First-principles data

A-type Lu2O3 by HSE06 => computed minimum direct energy gap 5.594 eV [measured: Lu2O3 (Ia-3): band gap 5.5 eV]
orthorhombic Hf4Ni4BiSb3 (Fmm2) by MACE-MPA-0 (machine-learned potential) (remark: doubtful: it includes the strain energy of another functional's geometry) => ΔEf -0.44 eV per atom
monoclinic RhCuZn4 (C2/m) by PET-OMAD-S (machine-learned potential) => B0 132 GPa
tetragonal Ca5Au4Mg (P4/mmm), +1.2% uniaxial strain along [001] by HSE06 => computed band gap Eg 0.00 eV